[DFT-PBEsol] rock-salt SnSe (Fm-3m): lattice parameter along the a axis = 5.943 Å, density ρ = 6.257 g/cm^3, mean NN distance = 2.971 Å [expt.: a = 6.02 Å (cF8); SnSe (orthorhombic, Pnma): density = 6.18 g/cm³]
[DFT-PBEsol] hexagonal La2O2S, biaxially strained by +4.5% in the (0001) plane: lattice parameter along the a axis = 4.196 Å, c lattice constant = 6.599 Å, density ρ = 5.641 g/cm^3, mean NN distance = 2.457 Å, d_min(La–first shell) = 2.310 Å, longest La–neighbour distance in the first coordination sphere = 2.496 Å [expt.: unstrained La2O2S (P-3m1): density = 5.77 g/cm³; unstrained La2O2S (hexagonal, P-3m1): a = 4.051, c = 6.943 Å]